Simulation summary

| Compound | Symmetry | Case | Theory | Remark | Result |
|---|---|---|---|---|---|
| anatase TiO2 | - | Ti vacancy (VTi), charge -4, atom: O with 2 Ti at 1.79 to 1.80 Å, 2.3 Å from the defect | HSE06 ΔSCF on r2SCAN geometries | such values missed their lab check | core-level O 1s binding-energy shift (relative to the perfect crystal) -0.97 eV |
| a free-standing (101) film of 6 cation layers cut from rutile (P42/mnm) SnO2 | - | at +2% biaxial strain, bare | r2SCAN on r2SCAN+rVV10 geometries | not checked against measurements | surface energy (mean of both faces, relative to the equally strained crystal) 1.76 J/m²; energy relative to the bulk rutile (P42/mnm) phase without strain 539.2 meV per cation; energy of the equally strained crystal that it was cut from relative to the bulk rutile (P42/mnm) phase without strain 20.8 meV per cation; magnitude of the difference between its faces' vacuum levels 0.00 eV |
| monoclinic HfO2 | P21/c | Mn on Hf's site, net spin 5 μB at charge +2 and 4 μB at charge +1 | HSE06 | the spin is unsure; such energies were too low in their lab check | vertical emission energy if radiative (electron capture at charge +2) 4.43 eV |
| gas-phase dissociation SeH(NMe2) → Se(NMe2) + H | - | - | ωB97M-V//ωB97X-D3(BJ) | not checked against measurements | bond dissociation energy at 0 K 2.72 eV |
| AlN (wurtzite), Gd content 8.33% of cation sites | - | Al44Gd4N48 SQS (one configuration), (0001) film strained biaxially by -1%, homogeneous +P to -P or reverse switching through the layered hexagonal structure | PBEsol | - | spontaneous polarization (half the charge switched along c) 131.3 μC/cm² |
| amorphous SiO2 with 4.1 OH per nm², carrying the product of O-H* + RuCp2 → O-Ru(C5H5)* + CpH | - | reaction Ru(C5H5)* + H2 → RuH(C5H5)* + H* (with that H on an atom that held the fragment), surface cell area 1.45 nm², p = 10 Pa | transition-state theory on r2SCAN+rVV10 | not checked against measurements; one patch of a glass that a learned potential made; the precursor's own reaction is doubtful; the product can fall back, so it assumes a further step that takes 1 s; the slab has a lower form | log10 of the net rate per site in s⁻¹, ignoring competing reactions (150 °C) -16.5; log10 of the net rate per site in s⁻¹, ignoring competing reactions (250 °C) -15.4; log10 of the net rate per site in s⁻¹, ignoring competing reactions (350 °C) -14.7; log10 of the net rate per site in s⁻¹, ignoring competing reactions (450 °C) -14.1 |
| InGaZnO4 (amorphous, low density, 4.75 g/cm³) | - | O atom (bonded to 1 In, 1 Ga and 1 Zn; 2.95 Å from the defect) at an O vacancy holding two H (charge 0; as two H on metals; the missing O was bonded to 2 In, 1 Ga and 1 Zn; nearest metals In at 2.0 Å, Ga at 2.3 Å, In at 2.5 Å, Zn at 2.5 Å and Zn at 3.4 Å) | HSE06 on r2SCAN geometries | such values missed their lab check; a learned potential made the glass | quadrupole coupling C_Q of ¹⁷O 5.17 MHz |
| amorphous In-Ga-Zn-O (In:Ga:Zn = 1:3:2) | - | O atom (neighbours Ga at 1.85 Å (which has 4 O), Ga at 1.87 Å (4 O), Zn at 2.14 Å (3 O), Zn at 2.31 Å (4 O); 2.53 Å from the defect) at an O vacancy (charge 0; the missing O was bonded to 1 Ga and 3 Zn; nearest metals Zn at 1.4 Å, Ga at 1.6 Å, Zn at 2.0 Å, Zn at 2.0 Å and Ga at 3.1 Å) | LAK with a full core hole on r2SCAN geometries | such values missed their lab check; a learned potential made the glass | shift of the onset of the O K-edge absorption (relative to the same atom without the defect) 0.24 eV; shift of the centroid of the O K-edge absorption (relative to the same atom without the defect) -0.13 eV |
| clean Si(100)-p(2×2) with buckled dimers | - | N atom (bonded to 2 C and Al, and to Si of the surface; one of 2 alike) of intact adsorbed Al(NMe2)3, θ = 0.85 nm⁻² | r2SCAN+rVV10 | - | shortest bond length N-C 1.48 Å; longest bond length N-C 1.49 Å; bond length N-Al 2.08 Å; bond length N-Si (to the surface) 1.90 Å; height above the adsorbate-free surface's top heavy atom 1.5 Å |
| strontium-doped Hf0.5Zr0.5O2, monoclinic P21/c polymorph, 9.38% cation-site substitution, 4.69% of O sites vacant as compensation | - | stress-free, Zr15Hf14Sr3O61 SQS supercell, one configuration | LDA | not checked against measurements | energy relative to the polar Pca21 phase -18.8 meV per formula unit |
| Cl-atom loss from the weakly bound gas-phase complex CH2ClI⁻ to give CH2I⁻ | - | - | ωB97M-V//ωB97X-D3(BJ) | not checked against measurements | dissociation energy at 0 K 3.44 eV |
| reaction MoH2Cp2* → MoHCp2* + H* on Mo(110) precovered with 11.4 O per nm² | - | A = 1.75 nm² | harmonic transition-state theory on r2SCAN+rVV10//rev-vdW-DF2 | the same calculation in rev-vdW-DF2 missed its lab check on clean surfaces' barriers; the layer has a lower arrangement that the search missed; the barrier may be far too high, as the path may not begin at the reactant's lowest pose; the layer rearranges into a higher form than its reference, and a lower one may exist; a lower path, on which other bonds change too, may exist; may be too fast, as any rise to the separated fragments isn't counted | log10 of the forward rate constant in s⁻¹ (200 °C) -5.5; log10 of the forward rate constant in s⁻¹ (300 °C) -2.1; log10 of the forward rate constant in s⁻¹ (400 °C) 0.3; log10 of the reaction probability per collision from the gas (300 °C, if the layer doesn't block it) -0.7 |
| reaction Ru(CH2CHCH2)2(cod)* + O* → Ru(CH2CHCH2)(CH2CHCH)(cod)* + OH* on Ru(0001) | - | cod: 1,5-cyclooctadiene | optB88-vdW//rev-vdW-DF2 | the same calculation in rev-vdW-DF2 missed its lab check; a lower path, on which other bonds change too, may exist | activation barrier from the separately adsorbed reactants 1.35 eV |
| 5-atom Ru nucleus on a Pt(111) substrate | - | non-reacted adsorption configuration | RPBE | the same calculation in r2SCAN+rVV10 missed its lab check | energy of the heaped or upright form less the flat-lying form 0.11 eV |
| CH3CH2C(O)CCHCHCH on Co(0001) | - | - | r2SCAN+rVV10//rev-vdW-DF2 | the same calculation in rev-vdW-DF2 missed its lab check | formation energy (against CH4(g), H2O(g) and H2(g)) 7.20 eV |
| w-Zn0.67Mg0.33O with 12.5% La and 6.25% compensating vacancies on the cation sublattice | - | fully relaxed, single Zn23Mg16La6O48 SQS, single domain | HSE06 | not checked against measurements | elastic constant C11 152 GPa; elastic constant C12 84 GPa; elastic constant C13 73 GPa; elastic constant C33 156 GPa; elastic constant C44 39 GPa |
| isolated neutral H–Zn diatomic system | - | spin-polarized (unrestricted), lowest state found | scalar-relativistic r2SCAN | - | net number of unpaired spins (0.6 Å apart) 1; net number of unpaired spins (0.7 Å apart) 1; net number of unpaired spins (0.8 Å apart) 1; net number of unpaired spins (0.9 Å apart) 1; net number of unpaired spins (1 Å apart) 1; net number of unpaired spins (1.1 Å apart) 1 |
| isolated neutral Cd–Cs diatomic system | - | pair energy minus the sum of the isolated-atom energies, lowest state found | scalar-relativistic Hartree-Fock | not checked against measurements | interaction energy (0.8 Å apart) 757.8 eV; interaction energy (0.9 Å apart) 484.1 eV; interaction energy (1 Å apart) 308.4 eV; interaction energy (1.1 Å apart) 199.0 eV; interaction energy (1.2 Å apart) 131.4 eV; interaction energy (1.3 Å apart) 89.10 eV |
| Mg impurity in the Σ17 (410)/[001] symmetrical tilt grain boundary of fcc Cu | - | 1 solute atom per 0.79 nm² | PBEsol | only its sign in r2SCAN was checked against measurements | Rice-Wang change in the work of separation per solute atom (negative if embrittling) (solute left where the cleavage finds it) 0.17 eV |
| anatase polymorph of TiO2 with substitution of 2 Ti by In and 2 O by Cl in every 8 formula units | - | stress-free monoclinic cell (Cm), most stable ordering examined, axes of the anatase prototype with a ≤ b, constant-strain values for one domain at 0 K | PBEsol | the same calculation in r2SCAN+rVV10 missed its lab check; the anatase cell is probably only metastable | lowest principal static permittivity 12.1; middle principal static permittivity 18.1; highest principal static permittivity 19.6 |
| atomic Al(ads) on the Al/Hf-terminated (001) plane of CrB-type HfAl | - | surface reconstruction not considered | r2SCAN | not checked against measurements; uses lower magnetic states in which it wasn't relaxed; this ideal face wouldn't be stable in equilibrium | effective formation energy (against the bulk, stoichiometric crystal at 300 °C) -0.24 eV |
| hydrogenated amorphous silicon carbonitride (SiCN:H) with 21% H (modelled as Si46N32C26H28) | - | reaction Si-H + NH3 → Si-NH2 + H2 of one molecule with one Si-H bond, at one 1.49 Å bond picked as typical, with the attacked Si bonded to 1 H, 1 N and 2 C, and the leaving H to 1 Si | PBE0-D3(BJ) on r2SCAN+rVV10 geometries | the same calculation in r2SCAN+rVV10 missed its lab check on reaction energies; the glass is a bond-switching model; other bonds change too; this glass's gap and easiest reactions may be those of defects | reaction energy (from the free gas and the empty glass, with the by-product removed to the gas, negative if favourable) -0.10 eV |
| Al at the coincidence interface of Cu(111) with Ta-terminated rock-salt TaN(111) | - | one solute atom per 0.72 nm², matched at 13:9 surface cells, rotated by 13.9°, TaN strained by -2.3% and -2.3% | r2SCAN | this method missed its lab check; an idealized interface, with no sites tried inside the TaN; the partner has distorted; the conductor would break within itself first | Rice-Wang change in the work of separation per solute atom (negative if embrittling) (solute on the TaN fracture surface) 0.47 eV; change in the work of separation per area (solute on the TaN fracture surface) 0.10 J/m² |
| GaAs | - | migration of the P_As–V_As pair, path: the lowest for long-range travel, charge -1 | HSE06 | - | migration barrier 2.39 eV |
| amorphous In-Ga-Zn oxide (In:Ga:Zn = 2:3:1) | - | O atom (bonded to 1 In and 2 Ga at 1.86 to 2.21 Å), defect-free, quenched sample 1 | HSE06 on r2SCAN geometries | such values missed their lab check; a learned potential made the glass | quadrupole coupling C_Q of ¹⁷O 5.31 MHz |
| first intermediate of Si-N bond cleavage by HF2⁻ in the silicon nitride cluster model Si(NH2)2F-NHSiH3 in aqueous solution | - | 2 further explicit waters, etchant at 1 mol/L, associative path; at this point: adduct | ωB97M-V/SMD//B3LYP-D4 | - | Si-N Wiberg bond order (bond to the leaving group) 0.72; intrinsic atomic orbital charge on the central Si 1.83 e; intrinsic atomic orbital charge on the leaving N -1.19 e |
| amorphous In-Ga-Zn oxide (In:Ga:Zn = 1:1:4) | - | Zn atom (bonded to 4 O at 1.96 to 2.05 Å) (the lower in coupling of 2 such), defect-free, quenched sample 4 | LAK on r2SCAN geometries | such values missed their lab check; a learned potential made the glass | quadrupole coupling C_Q of ⁶⁷Zn 18.0 MHz |
| aqueous-phase reaction of two molecules of HF with the Si model cluster SiH2(SiH3)-SiH3 that breaks the Si–Si bond | - | direct reaction with 1 M pre-associated etchant without forming an adduct, 3 extra explicit solvent waters | ωB97M-V/C-PCM//B3LYP-D4 | this method missed its lab check; the change with temperature is unreliable | log10 of the Eyring rate per bond in s⁻¹ (80 °C, 1 mol/L of preassociated etchant) -8.3 |
| amorphous In2O3 | - | metal atom (of those within 4 Å) whose 1s level changes most at an O vacancy (charge +2) | r2SCAN | such values missed their lab check, which had only other elements; a learned potential made the glass; some sites aren't minima in HSE06; some sites include a lasting rearrangement of the glass | size of the quadrupole coupling C_Q of ¹¹⁵In (mean over 16 sites where that is In) 265 MHz; size of the quadrupole coupling C_Q of ¹¹⁵In (lowest of 16 sites where that is In) 167 MHz; size of the quadrupole coupling C_Q of ¹¹⁵In (highest of 16 sites where that is In) 382 MHz; scatter (1σ) of the size of the quadrupole coupling C_Q of ¹¹⁵In (over 16 sites where that is In) 69 MHz; size of the quadrupole coupling C_Q of ¹¹⁵In (mean over the 3 sites where it's bonded to 4 O) 277 MHz; size of the quadrupole coupling C_Q of ¹¹⁵In (mean over the 13 sites where it's bonded to 5 O) 262 MHz |
| conversion of adsorbed Ir(CH2CHCH2)3 and adsorbed oxygen into adsorbed Ir(CH2CHCH2)2 and adsorbed CH2CH(CH2)O on Ir(211) | - | - | harmonic transition-state theory on r2SCAN+rVV10//rev-vdW-DF2 | the same calculation in rev-vdW-DF2 missed its lab check on barriers; the path may rise further; a much lower path may exist; only an estimate, as no saddle converged; further bonds break past the saddle | log10 of the forward rate constant in s⁻¹ (200 °C, per site at unit coverages) -48.8; log10 of the forward rate constant in s⁻¹ (300 °C, per site at unit coverages) -37.6; log10 of the forward rate constant in s⁻¹ (400 °C, per site at unit coverages) -29.7; log10 of the backward rate constant in s⁻¹ (300 °C, per site at unit coverages) -36.4 |
| a-Al2O3 (7.2 OH/nm²) | - | reaction EtI → I* + C2H5* (EtI = iodoethane), supercell area of 1.11 nm² | HSE06-D3(BJ)//r2SCAN+rVV10 | not checked against measurements; one patch of a glass that a learned potential made; other bonds change too; the slab has a lower form | reaction energy (from the separated reactants to the adsorbed products, with the surface annealed) -0.51 eV |
| monoclinic HfO2 of space group P21/c doped with Y (12.5% of cation sites) and Ti (6.25% of cation sites), compensated by vacancies on 3.12% of O sites | - | stress-free, Hf26Y4Ti2O62 SQS supercell, one configuration | r2SCAN+rVV10 | - | mean Born effective charge of Y 3.97 e; mean Born effective charge of Hf 5.09 e; mean Born effective charge of Ti 4.77 e; mean Born effective charge of O -2.54 e |